Crystal  Symmetry  Case  experiment  Method  Remark  Result
KIBr6  C2/m  Ba substituting for K, 1 in 4  -  HSE06  doubtful: the run may have ended in a false, metastable or unconverged electronic or spin state  theoretical maximum bandgap in the neighbourhood of the Fermi energy 1.833 eV; theoretical gap between the highest occupied and lowest unoccupied levels 0.000 eV
hexagonal rubidium lutetium oxide (RbLuO2)  P63/mmc  neutral Cu interstitial defect (Cu_i), 32-atom simulation cell  -  vdW-DF-C09  -  theoretical maximum bandgap in the neighbourhood of the Fermi energy 2.474 eV; theoretical gap between the highest occupied and lowest unoccupied levels 0.000 eV
orthorhombic scandium indium aluminum nitride (Sc3In2AlN6)  Pmm2  -  -  vdW-DF-C09  -  theoretical maximum bandgap in the neighbourhood of the Fermi energy 1.213 eV; theoretical gap between the highest occupied and lowest unoccupied levels 1.213 eV
rhombohedral GaAl4As2Sb3  R3m  substitutional Zn on the Ga site (Zn_Ga), doped with 25% zinc  -  HSE06  doubtful  theoretical maximum bandgap in the neighbourhood of the Fermi energy 0.695 eV; net spin magnetisation per cell 0.000 Bohr magnetons; max. atomic spin moment m_s 0.000 Bohr magnetons
4H-ZnS  -  substitutional Bi on the S site (Bi_S) (site 2 of 2), 1 out of 16  undoped ZnS (4H, P63mc): band gap = 3.85 eV  DD-r²SCANH  doubtful  theoretical maximum bandgap in the neighbourhood of the Fermi energy 1.508 eV; net spin magnetisation per cell 0.000 Bohr magnetons; max. atomic spin moment m_s 0.000 Bohr magnetons
rhombohedral BaSb2B2O7  R32  substitutional Al on the B site (Al_B), 1 out of 6  -  DSH  -  theoretical maximum bandgap in the neighbourhood of the Fermi energy 4.650 eV; theoretical gap between the highest occupied and lowest unoccupied levels 4.650 eV
monoclinic InAl3AsSb3  Pm  neutral missing Sb atom (v_Sb) (next to 2 Al and 2 In), 32-atom simulation cell  -  DD-r²SCANH  -  theoretical maximum bandgap in the neighbourhood of the Fermi energy 0.567 eV; net spin magnetisation per cell 0.983 Bohr magnetons; max. atomic spin moment m_s 0.056 Bohr magnetons
Ga2SSe2  Imm2  -  -  evGW0@PBEsol  -  theoretical maximum bandgap in the neighbourhood of the Fermi energy 2.460 eV; theoretical gap between the highest occupied and lowest unoccupied levels 2.460 eV
monoclinic Ca2MnSbO6  C2/m  neutral H interstitial defect (H_i), 40-atom simulation cell  -  AM05  not the ground state  theoretical maximum bandgap in the neighbourhood of the Fermi energy 0.452 eV; theoretical gap between the highest occupied and lowest unoccupied levels 0.000 eV
monoclinic GaAl2AsSb2  Cm  neutral Sb-on-Al antisite defect (Sb_Al) (next to 1 As and 3 Sb), 36-atom simulation cell  -  ωB97X  doubtful  theoretical maximum bandgap in the neighbourhood of the Fermi energy 4.012 eV
monoclinic Cd5S4Se  Cm  neutral missing Cd atom (v_Cd) (site 5 of 5), 30-atom simulation cell  -  r2SCAN  doubtful: the moment doesn't fit the electron count, so bands are partly filled on this k-mesh  theoretical maximum bandgap in the neighbourhood of the Fermi energy 1.129 eV; theoretical gap between the highest occupied and lowest unoccupied levels 0.000 eV
tetragonal Cs5CuO2Te  P4/mmm  substitutional Cd on the Cu site (Cd_Cu), 1 out of 4  -  HSE06  -  theoretical maximum bandgap in the neighbourhood of the Fermi energy 1.266 eV; max. atomic spin moment m_s 0.039 Bohr magnetons